{"compound": "TiSnNbS6", "space_group": "No. 8", "method": "r2SCAN+D3(BJ)+SOC", "electronic DOS in a window of about ±0.4 eV centered on the Fermi energy [states/eV per atom]": 0.346}
{"compound": "Ti2Ag", "space_group": "No. 139", "system": "iron substitutional on silver, 1/9 substitution", "method": "r²SCAN", "electronic DOS in a window of about ±0.4 eV centered on the Fermi energy [states/eV per atom]": 0.697, "near-E_F spin polarization [%]": -6.95, "total spin magnetic moment of the cell [μB]": 1.973, "largest local spin magnetic moment μ_spin [μB]": 2.783}
{"compound": "La6SnO12", "space_group": "No. 148", "method": "HSE06", "electronic DOS in a window of about ±0.4 eV centered on the Fermi energy [states/eV per atom]": 0.795}
{"compound": "YbNi4P2", "space_group": "P42/mnm", "system": "neutral P vacancy, 28-atom cell", "method": "r²SCAN", "remark": "doubtful", "electronic DOS in a window of about ±0.4 eV centered on the Fermi energy [states/eV per atom]": 1.818}
{"compound": "V2Pd3", "space_group": "I4/mmm", "system": "Pt substituting for Pd (next to 4 Pd and 8 V), 1 in 15", "method": "HSE06", "electronic DOS in a window of about ±0.4 eV centered on the Fermi energy [states/eV per atom]": 0.662}
{"compound": "Hf2TaNbC4", "space_group": "No. 139", "system": "chlorine substitutional on carbon (next to 4 Hf, 1 Nb and 1 Ta), 1/16 substitution", "method": "rev-vdW-DF2", "electronic DOS in a window of about ±0.4 eV centered on the Fermi energy [states/eV per atom]": 0.283}
{"compound": "ZrTi2C3", "space_group": "I4/mmm", "system": "N substituting for C (next to 2 Ti and 4 Zr), 1 in 15", "method": "BEEF-vdW", "electronic DOS in a window of about ±0.4 eV centered on the Fermi energy [states/eV per atom]": 0.180}
{"compound": "Hf8C2N3", "space_group": "No. 12", "system": "neutral hafnium vacancy defect (next to 2 C and 2 N), 26-atom supercell", "method": "LDA", "electronic DOS in a window of about ±0.4 eV centered on the Fermi energy [states/eV per atom]": 0.496}
{"compound": "Sc2Te", "space_group": "No. 139", "system": "neutral hydrogen at an interstitial site, 30-atom supercell", "method": "HSE06", "electronic DOS in a window of about ±0.4 eV centered on the Fermi energy [states/eV per atom]": 0.679}
{"compound": "AlB2-type ZrB2", "space_group": "P6/mmm", "system": "Zn substituting for Zr, 1 in 8", "method": "PBEsol", "electronic DOS in a window of about ±0.4 eV centered on the Fermi energy [states/eV per atom]": 0.134}
{"compound": "BaCaMg", "space_group": "No. 12", "system": "sodium substitutional on calcium, 1/12 substitution", "method": "r²SCAN", "electronic DOS in a window of about ±0.4 eV centered on the Fermi energy [states/eV per atom]": 1.134}
{"compound": "Zr2PtSi2", "space_group": "No. 71", "method": "r²SCAN", "electronic DOS in a window of about ±0.4 eV centered on the Fermi energy [states/eV per atom]": 0.511}
{"compound": "Ca3Cu2Al7", "space_group": "No. 12", "method": "PBEsol", "electronic DOS in a window of about ±0.4 eV centered on the Fermi energy [states/eV per atom]": 0.390}
{"compound": "Zr2PdNiCu2In2", "space_group": "No. 115", "method": "optPBE-vdW", "electronic DOS in a window of about ±0.4 eV centered on the Fermi energy [states/eV per atom]": 0.438}
{"compound": "Ir2ZnAl", "space_group": "No. 123", "system": "manganese substitutional on iridium, 1/16 substitution", "method": "r²SCAN", "electronic DOS in a window of about ±0.4 eV centered on the Fermi energy [states/eV per atom]": 0.218, "near-E_F spin polarization [%]": 1.32, "total spin magnetic moment of the cell [μB]": 3.845, "largest local spin magnetic moment μ_spin [μB]": 3.669}
{"compound": "Ti3ZnN", "space_group": "No. 63", "system": "carbon substitutional on nitrogen, 1/6 substitution", "method": "MS1", "electronic DOS in a window of about ±0.4 eV centered on the Fermi energy [states/eV per atom]": 0.661}
{"compound": "Fe12B5Si", "space_group": "No. 71", "system": "neutral boron on the iron site (3-fold site), 36-atom supercell", "method": "HSE06", "electronic DOS in a window of about ±0.4 eV centered on the Fermi energy [states/eV per atom]": 0.281, "near-E_F spin polarization [%]": -27.84, "total spin magnetic moment of the cell [μB]": 60.33, "largest local spin magnetic moment μ_spin [μB]": 2.971}
{"compound": "SrAuZn2Sn", "space_group": "No. 107", "system": "neutral gold vacancy defect, 25-atom supercell", "method": "HSE06", "electronic DOS in a window of about ±0.4 eV centered on the Fermi energy [states/eV per atom]": 0.309}
{"compound": "hexagonal gallium monotelluride", "space_group": "No. 194", "system": "manganese substitutional on gallium, 1/16 substitution", "method": "rVV10", "remark": "doubtful: the moment doesn't fit the electron count, so bands are partly filled on this k-mesh", "electronic DOS in a window of about ±0.4 eV centered on the Fermi energy [states/eV per atom]": 0.096, "near-E_F spin polarization [%]": 42.18, "total spin magnetic moment of the cell [μB]": 4.171, "largest local spin magnetic moment μ_spin [μB]": 3.879}
{"compound": "Ca2LaAl9", "space_group": "R-3m", "system": "Ba substituting for La, 1 in 4", "method": "HSE06", "electronic DOS in a window of about ±0.4 eV centered on the Fermi energy [states/eV per atom]": 0.374}
{"compound": "Mg2Pd8Zn", "space_group": "No. 65", "system": "indium substitutional on magnesium, 1/6 substitution", "method": "PBEsol", "electronic DOS in a window of about ±0.4 eV centered on the Fermi energy [states/eV per atom]": 0.733}
{"compound": "D03 Fe3Ga", "system": "silver substitutional on gallium, 1/8 substitution", "method": "PBEsol", "electronic DOS in a window of about ±0.4 eV centered on the Fermi energy [states/eV per atom]": 1.012, "near-E_F spin polarization [%]": -29.57, "total spin magnetic moment of the cell [μB]": 48.86, "largest local spin magnetic moment μ_spin [μB]": 2.431}
{"compound": "IrCuIn4", "space_group": "No. 123", "system": "neutral iridium vacancy defect, 24-atom supercell", "method": "HSE06", "electronic DOS in a window of about ±0.4 eV centered on the Fermi energy [states/eV per atom]": 0.380}
{"compound": "V3Al2C", "space_group": "No. 213", "method": "PBEsol", "electronic DOS in a window of about ±0.4 eV centered on the Fermi energy [states/eV per atom]": 0.534, "shear modulus (VRH average) [GPa]": 128.5, "VRH Young's modulus [GPa]": 317.3, "single-crystal elastic constant C11 [GPa]": 349.1, "single-crystal elastic constant C12 [GPa]": 124.5, "single-crystal elastic constant C44 [GPa]": 140.5}